Calculated properties

Calculations on Al/Rh-terminated RhAl(110) with adsorbed AlCl with RPBE//rev-vdW-DF2 (remark: the same calculation in rev-vdW-DF2 missed its lab check on binding energies) yield a harmonic-oscillator adsorption free energy at 10 Pa, 200 °C of -1.49 eV, a harmonic-oscillator adsorption free energy at 10 Pa, 300 °C of -1.25 eV and a harmonic-oscillator adsorption free energy at 10 Pa, 400 °C of -1.02 eV.